Simulation summary

We ran r2SCAN+rVV10 on a freestanding ZrO2 membrane with (111) faces and 6 cation layers, derived from the polar oIII polymorph (Pca2_1) (polar axis c, with 1 × (OH⁻ added on the positive face and H⁺ added on the negative face), doped with 2 Al for Zr and 1 O vacancy per 46 Å² cell, dopants in the outermost cation layer at the polarization's positive face) (remark: not checked against measurements; includes a lasting rearrangement of the host) and found that its mean change on doping in the bond vectors of cation layer 1 (counted from the polarization's positive face) is 0.73 Å, its mean change on doping in the bond vectors of cation layer 2 (counted from the polarization's positive face) is 0.17 Å, its mean change on doping in the bond vectors of cation layer 3 (counted from the polarization's positive face) is 0.04 Å, its mean change on doping in the bond vectors of cation layer 4 (counted from the polarization's positive face) is 0.01 Å, its mean change on doping in the bond vectors of cation layer 5 (counted from the polarization's positive face) is 0.00 Å and its mean change on doping in the bond vectors of cation layer 6 (counted from the polarization's positive face) is 0.00 Å.
When an unsupported (10-10) nanosheet of 6 cation layers taken from the wurtzite polymorph of ZnO (P6_3mc) (2×1 cell, bare, doped with 1 Be for Zn per 34 Å² cell, dopants in the outermost cation layer) is calculated with r2SCAN+rVV10 (remark: not checked against measurements), the mean change on doping in the bond vectors of cation layer 1 (counted from the face near the dopants) is 0.24 Å, the mean change on doping in the bond vectors of cation layer 2 (counted from the face near the dopants) is 0.06 Å, the mean change on doping in the bond vectors of cation layer 3 (counted from the face near the dopants) is 0.02 Å, the mean change on doping in the bond vectors of cation layer 4 (counted from the face near the dopants) is 0.01 Å, the mean change on doping in the bond vectors of cation layer 5 (counted from the face near the dopants) is 0.01 Å and the mean change on doping in the bond vectors of cation layer 6 (counted from the face near the dopants) is 0.01 Å.